First-principles data

Task: estimate the PBEsol result for neutral Ti on the Ta site in tetragonal TiTa2Mo5 (space group I4/mmm) (relative to the pure elements, supercell of 32 atoms).
Answer: ΔEf 0.2 eV

Q: What does HSE06 give for the tetragonal Hg2SnSiAs4 (100) surface (space group I-4) (6.0 Å thin film)?
A: The ionization potential (IP) is 5.3 eV.